First-principles data

Within r2SCAN+rVV10, polar orthorhombic (Pca21) HfO2 with Ga on 18.8% of the cation sites and compensating vacancies on 4.69% of the O sites (σ = 0, Hf26Ga6O61 SQS (one configuration), monodomain, direction 1 = longest axis, direction 3 = +P defined from the fluorite structure) (remark: not checked against measurements) is found to have an elastic modulus C11 of 300 GPa, an elastic modulus C22 of 350 GPa, an elastic modulus C33 of 339 GPa, an elastic modulus C23 of 116 GPa, an elastic modulus C13 of 89 GPa and an elastic modulus C12 of 126 GPa.